Relaxed structures from a DFT study of Zr on Cd's site in Mg3CdTe4 (P-43m)

They can include metastable forms and reference structures, such as a clean host or a free molecule. Learned potentials proposed many of the starting structures, and made any amorphous part.

A periodic cell (Cd5Mg18Te24Zr, charge +2), relaxed in r2SCAN+rVV10:
48
Lattice="6.4584 -6.4584 6.4584 6.4584 -6.4584 -6.4584 6.4584 12.9167 0" pbc="T T T"
Te 8.059 -4.851 -4.857
Te 11.315 4.852 -4.864
Te 11.282 -1.649 -4.81
Te 8.091 1.651 -4.806
Mg 9.755 -6.505 -3.178
Mg 6.406 -3.156 -3.178
Mg 9.689 0.001 -3.247
Mg 12.968 3.16 -3.182
Mg 9.623 6.504 -3.183
Te 8.089 -8.09 -1.647
Te 4.827 -4.826 -1.645
Te 11.271 -4.8 -1.638
Te 8.118 -1.641 -1.646
Te 14.524 -1.617 -1.617
Te 4.847 1.614 -1.616
Te 11.26 1.643 -1.647
Te 8.103 4.8 -1.644
Mg 16.076 -3.288 -0.07
Mg 3.295 3.284 -0.067
Zr 12.907 -12.906 0.004
Cd 6.459 -6.457 0.003
Cd 12.913 -6.405 0.001
Mg 9.695 -3.216 0.009
Cd 6.511 -0.003 0.001
Cd 12.864 0.003 0.002
Mg 9.677 3.216 0.005
Cd 6.462 6.403 -0.004
Mg 9.634 -9.633 0.058
Mg 9.738 9.635 0.054
Te 11.279 -8.073 1.627
Te 8.086 -4.826 1.623
Te 4.832 -1.634 1.625
Te 11.271 -1.632 1.647
Te 8.099 1.635 1.647
Te 14.537 1.635 1.629
Te 11.285 4.828 1.618
Te 8.091 8.078 1.621
Mg 9.732 -6.386 3.192
Mg 6.535 -3.167 3.187
Mg 12.901 -3.223 3.226
Mg 9.683 -0.001 3.23
Mg 6.467 3.223 3.225
Mg 12.83 3.166 3.185
Mg 9.633 6.384 3.184
Te 4.857 -4.853 4.85
Te 8.081 -1.612 4.853
Te 11.289 1.608 4.85
Te 14.5 4.859 4.86

A periodic cell (Cd5Mg18Te24Zr, net moment 2 μB), relaxed in r2SCAN+rVV10:
48
Lattice="6.4584 -6.4584 6.4584 6.4584 -6.4584 -6.4584 6.4584 12.9167 0" pbc="T T T"
Te 8.134 -4.783 -4.789
Te 11.29 -1.624 -4.816
Te 8.083 1.625 -4.814
Te 11.235 4.786 -4.79
Mg 9.707 -6.455 -3.207
Mg 6.462 -3.208 -3.212
Mg 12.913 -3.231 -3.227
Mg 9.688 0.001 -3.226
Mg 6.455 3.231 -3.228
Mg 12.908 3.21 -3.214
Mg 9.665 6.458 -3.207
Te 11.237 -11.238 -1.673
Te 8.131 11.239 -1.674
Te 4.835 -4.832 -1.64
Te 11.289 -4.819 -1.618
Te 8.096 -1.622 -1.622
Te 14.552 -1.64 -1.639
Te 4.819 1.639 -1.638
Te 11.278 1.623 -1.621
Te 8.084 4.818 -1.622
Te 14.538 4.832 -1.643
Cd 6.458 -6.459 0.004
Cd 12.923 -6.464 0
Mg 16.121 -3.252 -0.001
Mg 3.253 -3.248 0.001
Mg 9.683 -3.229 0.005
Cd 6.457 0.015 -0.004
Cd 12.918 -0.015 -0.002
Mg 9.688 3.23 0.004
Mg 16.118 3.25 0.001
Mg 3.25 3.252 -0.001
Cd 6.453 6.462 -0.003
Te 11.287 -8.098 1.625
Te 8.089 -4.825 1.636
Te 4.821 -1.619 1.625
Te 11.281 -1.637 1.637
Te 8.089 1.64 1.636
Te 14.549 1.623 1.627
Te 11.28 4.828 1.634
Te 8.083 8.1 1.624
Mg 9.703 -6.459 3.211
Mg 6.457 -3.207 3.211
Mg 9.684 0.001 3.223
Mg 12.909 3.208 3.211
Mg 9.665 6.46 3.211
Te 8.097 -1.633 4.821
Te 11.274 1.63 4.823
Zr 6.457 -6.458 6.456

A periodic cell (Cd5Mg18Te24Zr, charge -2, net moment 2 μB), relaxed in r2SCAN+rVV10:
48
Lattice="6.4584 -6.4584 6.4584 6.4584 -6.4584 -6.4584 6.4584 12.9167 0" pbc="T T T"
Te 7.898 -5.014 -5.043
Te 11.208 -1.708 -4.845
Te 11.251 4.806 -4.542
Mg 6.46 -3.303 -3.351
Mg 9.578 -6.467 -3.338
Mg 9.617 0.033 -3.348
Mg 12.842 -3.277 -3.24
Mg 12.985 3.09 -3.215
Mg 9.566 6.558 -3.201
Te 11.193 -4.9 -1.683
Te 8.067 -1.67 -1.732
Te 11.258 1.537 -1.665
Te 4.869 1.693 -1.669
Te 8.029 4.817 -1.654
Te 14.554 4.807 -1.652
Te 11.179 -11.021 -1.613
Te 4.828 -4.788 -1.65
Te 1.913 -1.697 -1.636
Te 14.366 -1.671 -1.622
Mg 16.739 -2.667 -0.48
Mg 9.644 -3.255 -0.054
Cd 6.449 -0.03 -0.073
Mg 9.643 3.172 -0.118
Cd 12.887 6.433 -0.076
Cd 12.99 -6.35 0.024
Mg 3.149 3.152 -0.008
Cd 12.959 0.07 0.092
Cd 6.518 6.449 0.126
Mg 9.687 9.548 0.137
Mg 16.017 3.277 0.154
Te 11.231 4.773 1.441
Te 14.694 -4.677 1.472
Te 11.324 -8.032 1.608
Te 8.048 -4.843 1.63
Te 11.243 -1.682 1.58
Te 4.834 -1.619 1.613
Te 8.072 1.605 1.606
Te 14.368 1.792 1.805
Te 8.228 7.9 1.806
Mg 12.985 -3.252 3.106
Mg 9.757 -6.408 3.209
Mg 6.458 -3.177 3.23
Mg 9.688 -0.047 3.196
Mg 12.478 3.739 3.75
Mg 10.243 5.962 3.787
Te 8.088 -1.624 4.824
Te 11.292 1.435 4.844
Zr 12.527 6.064 6.058

A periodic cell (Cd5Mg18Te24Zr, charge -4), relaxed in r2SCAN+rVV10 with forces of up to 0.11 eV/Å left:
48
Lattice="6.4584 -6.4584 6.4584 6.4584 -6.4584 -6.4584 6.4584 12.9167 0" pbc="T T T"
Te 7.876 -5.091 -5.133
Te 11.257 4.815 -4.483
Mg 9.536 -6.475 -3.352
Mg 6.512 -3.348 -3.418
Mg 9.642 0.018 -3.365
Mg 12.807 -3.279 -3.249
Mg 12.986 3.103 -3.202
Mg 9.596 6.571 -3.192
Te 8.08 -1.701 -1.773
Te 11.164 -4.921 -1.698
Te 4.843 -4.737 -1.656
Te 14.369 -1.725 -1.661
Te 11.281 1.491 -1.666
Te 4.889 1.72 -1.704
Te 8.02 4.844 -1.655
Te 11.154 -10.991 -1.559
Te 1.914 -1.649 -1.605
Te 14.543 4.821 -1.617
Mg 16.798 -2.656 -0.453
Mg 9.648 3.163 -0.163
Mg 9.611 -3.289 -0.063
Cd 6.492 -0.016 -0.084
Cd 12.828 6.436 -0.056
Cd 13.011 -6.313 0.039
Mg 3.122 3.12 -0.044
Cd 13.046 0.035 0.097
Cd 6.502 6.513 0.134
Mg 9.691 9.609 0.132
Mg 16.039 3.306 0.188
Te 11.207 4.722 1.425
Te 14.746 -4.638 1.48
Te 11.227 -1.713 1.544
Te 11.351 -8.014 1.631
Te 4.853 -1.594 1.636
Te 8.084 1.631 1.613
Te 4.721 4.721 1.572
Te 8.024 -4.849 1.655
Te 14.396 1.797 1.822
Te 8.256 7.935 1.818
Mg 12.997 -3.219 3.09
Mg 9.751 -6.42 3.232
Mg 9.673 -0.086 3.178
Mg 6.402 -3.21 3.264
Mg 10.322 5.954 3.846
Mg 12.422 3.846 3.873
Te 8.061 -1.642 4.809
Te 11.26 1.399 4.791
Zr 12.431 5.999 6.025

A periodic cell (Cd5Mg18Te24Zr, charge -4, net moment 2 μB), relaxed in r2SCAN+rVV10:
48
Lattice="6.4584 -6.4584 6.4584 6.4584 -6.4584 -6.4584 6.4584 12.9167 0" pbc="T T T"
Te 7.884 -5.088 -5.102
Te 11.208 -1.726 -4.865
Te 11.257 4.8 -4.517
Mg 9.555 -6.481 -3.361
Mg 6.466 -3.385 -3.431
Mg 9.62 0.001 -3.36
Mg 12.835 -3.243 -3.196
Mg 12.966 3.11 -3.205
Mg 9.598 6.547 -3.229
Te 8.121 -1.809 -1.884
Te 11.204 -4.926 -1.682
Te 1.954 -1.716 -1.696
Te 11.228 1.527 -1.655
Te 4.82 1.719 -1.697
Te 8.025 4.822 -1.662
Te 11.204 -11.02 -1.602
Te 4.795 -4.754 -1.648
Te 14.348 -1.657 -1.583
Te 14.549 4.817 -1.627
Mg 16.754 -2.655 -0.462
Mg 9.645 -3.256 -0.093
Cd 6.631 0.007 -0.085
Mg 9.639 3.189 -0.097
Cd 12.858 6.464 -0.097
Cd 12.984 -6.36 0.028
Mg 3.119 3.111 -0.004
Cd 12.957 0.083 0.122
Mg 16.056 3.253 0.133
Cd 6.535 6.439 0.15
Mg 9.649 9.605 0.161
Te 11.237 4.789 1.436
Te 14.668 -4.683 1.497
Te 11.322 -8.033 1.608
Te 8.042 -4.81 1.601
Te 11.205 -1.671 1.587
Te 4.814 -1.59 1.605
Te 8.162 1.742 1.766
Te 14.392 1.797 1.807
Te 8.22 7.907 1.832
Mg 12.936 -3.245 3.125
Mg 9.741 -6.383 3.193
Mg 6.41 -3.168 3.207
Mg 9.684 -0.029 3.246
Mg 12.444 3.773 3.793
Mg 10.262 5.953 3.827
Te 8.065 -1.634 4.832
Te 11.309 1.417 4.878
Zr 12.529 5.981 5.993

A periodic cell (Cd5Mg18Te24Zr, charge -1, net moment 1 μB), relaxed in r2SCAN+rVV10 with forces of up to 0.10 eV/Å left:
48
Lattice="6.4584 -6.4584 6.4584 6.4584 -6.4584 -6.4584 6.4584 12.9167 0" pbc="T T T"
Te 7.911 -5.01 -5.035
Te 11.219 -1.71 -4.836
Te 11.238 4.859 -4.583
Mg 6.462 -3.284 -3.351
Mg 9.596 -6.455 -3.327
Mg 9.628 0.036 -3.348
Mg 12.862 -3.268 -3.233
Mg 12.98 3.086 -3.224
Mg 9.537 6.599 -3.176
Te 11.211 -4.888 -1.681
Te 4.833 -4.782 -1.65
Te 8.074 -1.662 -1.739
Te 11.252 1.565 -1.668
Te 4.876 1.682 -1.662
Te 8.046 4.81 -1.663
Te 14.547 4.804 -1.674
Te 11.204 -11.09 -1.559
Te 1.884 -1.669 -1.631
Te 14.385 -1.639 -1.598
Mg 16.643 -2.806 -0.43
Mg 9.658 -3.239 -0.066
Cd 6.462 -0.039 -0.065
Mg 9.637 3.174 -0.095
Cd 12.906 6.44 -0.078
Cd 13 -6.342 0.013
Mg 3.161 3.158 -0.01
Cd 12.93 0.101 0.107
Mg 16.017 3.302 0.147
Cd 6.531 6.41 0.129
Mg 9.701 9.528 0.148
Te 14.708 -4.666 1.468
Te 11.242 4.785 1.456
Te 11.325 -8.021 1.605
Te 8.05 -4.826 1.614
Te 11.25 -1.677 1.583
Te 4.823 -1.628 1.615
Te 8.073 1.604 1.616
Te 14.366 1.825 1.805
Te 8.222 7.898 1.801
Mg 12.98 -3.256 3.108
Mg 9.771 -6.37 3.176
Mg 6.45 -3.19 3.225
Mg 9.668 -0.067 3.192
Mg 12.465 3.652 3.7
Mg 10.164 6.004 3.706
Te 8.073 -1.641 4.827
Te 11.299 1.405 4.843
Zr 12.587 6.029 6.084

A periodic cell (Cd5Mg18Te24Zr, charge -1, net moment 3 μB), relaxed in r2SCAN+rVV10:
48
Lattice="6.4584 -6.4584 6.4584 6.4584 -6.4584 -6.4584 6.4584 12.9167 0" pbc="T T T"
Te 7.891 -5.035 -5.057
Te 11.213 -1.697 -4.839
Te 11.216 4.77 -4.579
Mg 9.582 -6.448 -3.336
Mg 6.491 -3.318 -3.345
Mg 9.645 0.024 -3.309
Mg 12.866 -3.266 -3.248
Mg 12.969 3.133 -3.174
Mg 9.601 6.537 -3.173
Te 11.181 -11.043 -1.665
Te 11.209 -4.871 -1.689
Te 1.88 -1.713 -1.66
Te 8.085 -1.675 -1.72
Te 4.874 1.684 -1.656
Te 8.092 -8.084 -1.635
Te 4.848 -4.803 -1.638
Te 14.436 -1.654 -1.627
Te 11.255 1.572 -1.635
Te 8.053 4.828 -1.621
Mg 16.372 -2.995 -0.154
Cd 6.468 -0.029 -0.07
Cd 12.953 -6.39 -0.024
Mg 9.667 -3.243 -0.037
Mg 3.15 3.137 0.005
Mg 9.665 3.204 -0.045
Cd 12.906 6.454 -0.027
Cd 12.93 0.041 0.064
Mg 16.065 3.299 0.113
Cd 6.473 6.441 0.092
Mg 9.73 9.587 0.111
Te 14.64 -4.724 1.506
Te 11.342 -8.049 1.617
Te 8.083 -4.832 1.642
Te 11.263 -1.665 1.608
Te 4.844 -1.601 1.621
Te 8.083 1.607 1.617
Te 11.261 4.804 1.555
Te 14.432 1.736 1.741
Te 8.175 7.958 1.752
Mg 9.772 -6.421 3.212
Mg 6.486 -3.16 3.215
Mg 12.975 -3.229 3.157
Mg 9.705 -0.016 3.214
Mg 12.763 3.463 3.474
Mg 9.905 6.283 3.481
Te 8.116 -1.619 4.828
Te 11.298 1.545 4.847
Zr 12.535 6.085 6.08

A periodic cell (Cd5Mg18Te24Zr, charge +1, net moment 1 μB), relaxed in r2SCAN+rVV10:
48
Lattice="6.4584 -6.4584 6.4584 6.4584 -6.4584 -6.4584 6.4584 12.9167 0" pbc="T T T"
Te 8.08 -4.842 -4.807
Te 11.278 -1.648 -4.811
Te 8.093 1.649 -4.809
Te 11.292 4.844 -4.81
Mg 9.736 -6.486 -3.195
Mg 6.431 -3.181 -3.2
Mg 9.687 0.001 -3.239
Mg 12.941 3.182 -3.203
Mg 9.638 6.487 -3.196
Te 4.822 -4.82 -1.64
Te 11.28 -4.81 -1.628
Te 8.107 -1.632 -1.638
Te 14.539 -1.63 -1.623
Te 4.834 1.63 -1.621
Te 11.269 1.632 -1.637
Te 8.093 4.808 -1.632
Te 14.55 4.82 -1.644
Zr 12.91 -12.91 0.002
Cd 6.458 -6.459 -0.002
Cd 12.921 -6.428 0.003
Mg 16.115 -3.254 -0.028
Mg 3.25 -3.25 0.02
Mg 9.689 -3.221 0.005
Cd 6.49 0.004 0.001
Cd 12.885 -0.006 0.002
Mg 9.683 3.22 0.003
Mg 3.257 3.253 -0.028
Mg 16.119 3.254 0.024
Cd 6.454 6.425 0
Te 11.282 -8.084 1.621
Te 8.089 -4.823 1.624
Te 4.827 -1.631 1.621
Te 11.273 -1.635 1.645
Te 8.098 1.637 1.645
Te 14.542 1.633 1.624
Te 11.281 4.824 1.622
Te 8.088 8.088 1.617
Mg 9.72 -6.416 3.202
Mg 6.5 -3.187 3.2
Mg 12.906 -3.222 3.23
Mg 9.684 0 3.234
Mg 6.463 3.223 3.231
Mg 12.868 3.189 3.202
Mg 9.647 6.418 3.196
Te 4.835 -4.837 4.799
Te 8.09 -1.624 4.843
Te 11.282 1.622 4.843
Te 14.526 4.844 4.803

A periodic cell (Cd5Mg18Te24Zr, charge -1, net moment 3 μB), relaxed in r2SCAN+rVV10:
48
Lattice="6.4584 -6.4584 6.4584 6.4584 -6.4584 -6.4584 6.4584 12.9167 0" pbc="T T T"
Te 8.121 -4.781 -4.785
Te 11.284 -1.627 -4.814
Te 8.088 1.629 -4.813
Te 11.247 4.785 -4.782
Mg 9.683 -6.452 -3.236
Mg 6.448 -3.229 -3.219
Mg 12.899 -3.234 -3.225
Mg 9.689 0.004 -3.222
Mg 6.466 3.231 -3.227
Mg 12.926 3.234 -3.224
Mg 9.685 6.455 -3.23
Te 11.236 -11.23 -1.68
Te 8.099 -8.093 -1.633
Te 11.284 -4.833 -1.628
Te 8.095 -1.628 -1.63
Te 14.545 -1.644 -1.638
Te 4.826 1.64 -1.635
Te 11.287 1.631 -1.627
Te 8.084 4.826 -1.634
Te 11.274 8.096 -1.627
Cd 12.919 -6.477 0.007
Mg 3.235 -3.219 0
Mg 9.682 -3.239 -0.003
Mg 16.135 -3.228 0.019
Cd 6.465 0.012 -0.002
Cd 12.912 -0.017 0
Mg 3.239 3.23 0.018
Mg 9.69 3.239 -0.005
Mg 16.131 3.224 0
Cd 6.459 6.474 0.004
Cd 12.916 6.455 -0.006
Te 11.279 -8.107 1.635
Te 8.1 -4.82 1.646
Te 4.827 -1.614 1.623
Te 11.274 -1.646 1.639
Te 8.094 1.649 1.636
Te 14.542 1.617 1.626
Te 11.265 4.826 1.646
Te 8.093 8.107 1.634
Mg 9.702 -6.471 3.224
Mg 6.457 -3.212 3.212
Mg 9.684 0.002 3.225
Mg 12.907 3.217 3.213
Mg 9.667 6.473 3.229
Te 8.108 -1.642 4.816
Te 11.263 1.641 4.819
Te 14.591 4.772 4.772
Zr 12.915 6.458 6.436

A periodic cell (Cd11Mg36Te48Zr, charge +2), relaxed in r2SCAN+rVV10:
96
Lattice="6.4584 12.9167 6.4584 6.4584 6.4584 -12.9167 -6.4584 12.9167 -6.4584" pbc="T T T"
Mg 0.067 16.082 -16.078
Te 1.62 17.752 -14.53
Mg 3.166 9.752 -12.85
Cd 0.002 12.925 -12.91
Mg 3.233 16.147 -12.901
Cd -0.003 19.377 -12.863
Mg 3.221 22.591 -12.908
Te 4.835 11.305 -11.299
Te 1.631 14.553 -11.28
Te -1.647 17.733 -11.267
Te 4.82 17.748 -11.281
Te 1.636 21.011 -11.268
Te 4.818 24.186 -11.283
Mg -3.166 12.984 -9.751
Mg 0.001 9.697 -9.682
Mg 3.229 12.929 -9.684
Mg 6.443 16.148 -9.695
Mg 0.01 16.155 -9.685
Mg 3.218 19.364 -9.681
Mg 6.443 22.593 -9.686
Mg 3.228 25.817 -9.694
Mg 3.164 6.525 -9.622
Mg 6.388 9.752 -9.627
Te 4.832 8.082 -8.077
Te 1.649 11.274 -8.105
Te 8.102 11.274 -8.098
Te -1.62 14.541 -8.084
Te 4.826 14.554 -8.098
Te 1.626 17.742 -8.081
Te 8.072 17.754 -8.084
Te 4.806 21.012 -8.097
Te 1.634 24.192 -8.105
Te 8.089 24.193 -8.101
Te 4.81 27.467 -8.098
Mg 3.235 3.239 -6.456
Cd 0.004 6.468 -6.456
Cd 0.052 12.919 -6.462
Cd 6.454 12.921 -6.466
Mg 3.226 16.142 -6.467
Mg 9.621 16.087 -6.527
Mg -3.17 16.211 -6.528
Cd -0.009 19.38 -6.462
Cd 6.406 19.376 -6.46
Zr 12.914 19.369 -6.456
Mg 3.215 22.601 -6.468
Mg -3.164 9.625 -6.392
Mg 3.231 9.696 -6.448
Te -4.862 14.517 -4.861
Te 11.314 17.772 -4.851
Te 1.635 8.094 -4.827
Te -1.615 11.294 -4.838
Te 4.834 11.283 -4.832
Te 1.647 14.552 -4.822
Te 8.102 14.553 -4.82
Te -1.64 17.734 -4.814
Te 4.811 17.734 -4.824
Te 1.637 21.011 -4.813
Te 8.074 21 -4.834
Te 4.816 24.19 -4.827
Mg 0.067 3.293 -3.291
Mg -0.072 22.546 -3.294
Mg -3.221 6.455 -3.221
Mg 3.232 6.472 -3.229
Mg 0.014 9.689 -3.225
Mg 6.449 9.684 -3.23
Mg -3.168 12.846 -3.167
Mg 3.234 12.905 -3.24
Mg 0.008 16.133 -3.237
Mg 6.446 16.143 -3.243
Mg 3.222 19.359 -3.23
Te 4.817 14.553 -1.651
Te 1.618 4.848 -1.622
Te -1.647 8.112 -1.647
Te 4.818 8.096 -1.631
Te 1.635 11.289 -1.638
Te -1.641 14.557 -1.64
Te 1.634 17.728 -1.64
Te 8.088 17.731 -1.641
Te -1.63 20.995 -1.629
Te 4.817 21.01 -1.648
Te 1.602 24.233 -1.601
Cd 6.456 12.918 -0.052
Cd -0.001 6.521 0
Mg 3.22 9.689 -0.014
Cd -0.002 12.909 -0.001
Mg 3.23 16.134 -0.014
Cd -0.004 19.33 -0.003
Te 1.644 8.112 1.645
Te 4.831 11.296 1.614
Te 8.082 14.541 1.616
Te 1.636 14.56 1.637
Te 4.815 17.733 1.631
Te 1.625 20.991 1.625
Mg 3.218 6.456 3.219
Mg 3.163 12.85 3.164
Te 4.859 14.516 4.86

A periodic cell (Cd11Mg36Te48Zr, net moment 2 μB), relaxed in r2SCAN+rVV10:
96
Lattice="6.4584 12.9167 6.4584 6.4584 6.4584 -12.9167 -6.4584 12.9167 -6.4584" pbc="T T T"
Te 1.633 17.74 -14.554
Cd 0 12.922 -12.917
Mg 3.227 16.146 -12.916
Cd 0.001 19.379 -12.918
Mg 3.229 22.606 -12.914
Te 4.823 11.277 -11.283
Te 1.636 14.551 -11.28
Te -1.634 17.743 -11.284
Te 4.823 17.739 -11.282
Te 1.635 21.011 -11.281
Te 4.822 24.201 -11.282
Te 8.095 27.474 -11.278
Mg 0.001 9.689 -9.689
Mg 6.462 9.703 -9.671
Mg 3.229 12.915 -9.688
Mg 0 16.147 -9.69
Mg 6.456 16.143 -9.689
Mg 3.229 19.374 -9.689
Mg 9.669 19.375 -9.704
Mg 6.454 22.605 -9.689
Mg 3.228 25.831 -9.685
Mg 6.453 29.047 -9.672
Te 4.821 8.094 -8.098
Te 1.635 11.282 -8.094
Te 8.095 11.294 -8.08
Te -1.637 14.552 -8.096
Te 4.819 14.553 -8.095
Te 1.636 17.737 -8.097
Te 8.092 17.738 -8.092
Te 4.822 21.009 -8.097
Te 1.634 24.197 -8.092
Te 8.081 24.208 -8.099
Te 4.814 27.464 -8.083
Mg 3.227 3.23 -6.455
Cd 0.001 6.461 -6.457
Mg -3.211 9.671 -6.46
Mg 3.228 9.687 -6.458
Cd 0.001 12.92 -6.458
Cd 6.45 12.919 -6.454
Mg 3.229 16.147 -6.458
Mg 9.668 16.128 -6.454
Mg -3.21 16.163 -6.456
Cd 0.007 19.379 -6.467
Cd 6.458 19.377 -6.459
Mg 3.232 22.603 -6.461
Mg 9.669 22.62 -6.461
Te 1.637 8.093 -4.823
Te -1.634 11.283 -4.824
Te 4.821 11.278 -4.823
Te 8.082 14.542 -4.814
Te -4.797 14.575 -4.799
Te 1.637 14.553 -4.822
Te 4.825 17.74 -4.826
Te 11.256 17.716 -4.8
Te -1.621 17.754 -4.823
Te 1.644 21.001 -4.833
Te 8.095 21.01 -4.823
Te 4.833 24.196 -4.835
Mg -3.231 6.458 -3.229
Mg 3.229 6.458 -3.229
Mg 0.002 9.687 -3.23
Mg 6.459 9.689 -3.23
Mg -3.212 12.918 -3.212
Mg 3.229 12.914 -3.229
Mg 0.002 16.148 -3.229
Mg 6.454 16.145 -3.227
Mg -3.228 19.374 -3.228
Mg 3.232 19.372 -3.23
Mg 9.67 19.371 -3.213
Mg 0.004 22.587 -3.247
Mg 3.245 25.83 -3.246
Te 1.66 24.173 -1.659
Te 1.634 4.819 -1.636
Te -1.639 8.096 -1.638
Te 4.822 8.095 -1.639
Te 1.636 11.28 -1.634
Te -1.628 14.56 -1.627
Te 4.82 14.55 -1.635
Te 1.634 17.742 -1.635
Te 8.082 17.735 -1.625
Te -1.638 21.017 -1.637
Te 4.834 21.003 -1.643
Cd -0.001 6.458 -0.001
Mg 3.231 9.686 0.001
Cd 0 12.915 0
Cd 6.459 12.918 -0.001
Mg 3.227 16.146 -0.002
Cd 0 19.379 0
Te 1.637 8.091 1.637
Te 4.825 11.282 1.636
Te 1.626 14.558 1.628
Te 8.093 14.551 1.638
Te 4.817 17.75 1.625
Mg 6.454 16.161 3.211
Te 4.797 14.576 4.797
Zr 6.458 12.915 6.457

A periodic cell (Cd11Mg36Te48Zr, charge +1, net moment 1 μB), relaxed in r2SCAN+rVV10 with forces of up to 0.11 eV/Å left:
96
Lattice="6.4584 12.9167 6.4584 6.4584 6.4584 -12.9167 -6.4584 12.9167 -6.4584" pbc="T T T"
Te 1.611 21.028 -17.754
Mg 0.038 16.106 -16.096
Mg 3.256 19.345 -16.116
Te 1.632 17.748 -14.537
Mg 3.19 9.725 -12.892
Cd 0.003 12.922 -12.911
Mg 3.235 16.145 -12.905
Cd -0.001 19.379 -12.889
Mg 3.226 22.6 -12.911
Te 4.827 11.286 -11.29
Te 1.636 14.55 -11.279
Te -1.64 17.736 -11.274
Te 4.826 17.744 -11.279
Te 1.637 21.012 -11.276
Te 4.822 24.196 -11.286
Mg 3.201 6.488 -9.657
Mg 0.005 9.693 -9.69
Mg -3.203 12.944 -9.721
Mg 3.231 12.919 -9.685
Mg 9.682 12.919 -9.69
Mg 0.003 16.146 -9.688
Mg 6.454 16.145 -9.69
Mg 3.223 19.367 -9.686
Mg 6.45 22.6 -9.691
Mg 3.228 25.822 -9.691
Mg 6.422 9.731 -9.639
Te 4.823 8.088 -8.083
Te 1.642 11.277 -8.099
Te 8.099 11.289 -8.087
Te -1.636 14.543 -8.092
Te 4.824 14.554 -8.098
Te 1.629 17.736 -8.092
Te 8.09 17.75 -8.092
Te 4.817 21.01 -8.101
Te 1.633 24.192 -8.101
Te 8.087 24.203 -8.103
Te 4.815 27.462 -8.092
Mg 3.235 3.236 -6.46
Cd 0.004 6.473 -6.464
Cd 0.024 12.92 -6.462
Cd 6.451 12.923 -6.458
Mg 3.227 16.143 -6.463
Mg 9.645 16.113 -6.487
Mg -3.19 16.183 -6.488
Cd -0.005 19.375 -6.469
Cd 6.435 19.377 -6.462
Mg 3.223 22.6 -6.469
Mg -3.188 9.655 -6.435
Mg 3.226 9.693 -6.449
Te 1.633 8.093 -4.822
Te -1.631 11.292 -4.834
Te 4.827 11.281 -4.828
Te 1.638 14.553 -4.824
Te 8.094 14.55 -4.817
Te -1.634 17.745 -4.817
Te 4.819 17.737 -4.829
Te 11.304 17.724 -4.834
Te 1.638 21.004 -4.829
Te 8.091 21.002 -4.831
Te 4.817 24.193 -4.826
Mg 0.035 3.273 -3.282
Mg -0.04 22.565 -3.284
Mg -3.226 6.461 -3.231
Mg 3.229 6.461 -3.229
Mg 0.001 9.688 -3.231
Mg 6.453 9.684 -3.232
Mg 3.229 12.911 -3.237
Mg 0.003 16.141 -3.234
Mg 6.449 16.146 -3.236
Mg 3.224 19.363 -3.236
Te 4.821 21.009 -1.654
Te 1.629 4.828 -1.632
Te -1.643 8.102 -1.642
Te 4.818 8.094 -1.637
Te 1.631 11.284 -1.641
Te -1.64 14.556 -1.64
Te 4.817 14.553 -1.646
Te 1.631 17.737 -1.639
Te 8.092 17.737 -1.642
Te -1.636 21.012 -1.634
Te 1.61 24.182 -1.626
Zr -0.001 0 0
Cd -0.002 6.482 -0.002
Mg 3.218 9.684 -0.013
Cd -0.001 12.91 -0.002
Cd 6.456 12.918 -0.032
Mg 3.228 16.143 -0.012
Cd -0.002 19.361 -0.003
Te 1.638 8.099 1.639
Te 4.821 11.29 1.616
Te 8.09 14.544 1.621
Te 1.639 14.556 1.635
Te 4.818 17.748 1.62
Te 1.633 21.01 1.628
Mg 3.201 12.888 3.195
Te 4.847 14.569 4.834

A periodic cell (Cd5Mg18Te24Zr, charge +2), relaxed in HSE06 with forces of up to 0.13 eV/Å left:
48
Lattice="6.4584 -6.4584 6.4584 6.4584 -6.4584 -6.4584 6.4584 12.9167 0" pbc="T T T"
Zr 6.455 -6.453 -6.453
Te 8.044 -4.867 -4.87
Te 11.327 4.868 -4.874
Te 11.279 -1.648 -4.814
Te 8.094 1.649 -4.811
Mg 9.753 -6.509 -3.182
Mg 6.402 -3.161 -3.181
Mg 9.688 0.001 -3.245
Mg 12.971 3.164 -3.183
Mg 9.622 6.51 -3.183
Te 8.092 -8.09 -1.643
Te 4.823 -4.825 -1.64
Te 11.269 -4.809 -1.642
Te 8.109 -1.645 -1.648
Te 14.526 -1.615 -1.618
Te 4.845 1.614 -1.616
Te 11.267 1.646 -1.648
Te 8.104 4.807 -1.646
Mg 16.079 -3.286 -0.07
Mg 3.291 3.283 -0.068
Cd 6.458 -6.458 0.002
Cd 12.913 -6.406 0
Mg 9.694 -3.217 0.006
Cd 6.513 -0.002 0
Cd 12.862 0.001 0.001
Mg 9.678 3.217 0.003
Cd 6.462 6.404 -0.005
Mg 9.632 -9.631 0.064
Mg 9.737 9.636 0.06
Te 11.278 -8.07 1.63
Te 8.084 -4.828 1.622
Te 4.839 -1.636 1.627
Te 11.27 -1.63 1.647
Te 8.101 1.633 1.646
Te 14.531 1.638 1.63
Te 11.287 4.828 1.619
Te 8.092 8.075 1.625
Mg 9.731 -6.383 3.191
Mg 6.537 -3.17 3.187
Mg 12.903 -3.222 3.224
Mg 9.684 0 3.233
Mg 6.465 3.222 3.224
Mg 12.83 3.171 3.189
Mg 9.635 6.381 3.184
Te 4.864 -4.863 4.865
Te 8.077 -1.613 4.852
Te 11.293 1.61 4.851
Te 14.495 4.869 4.872
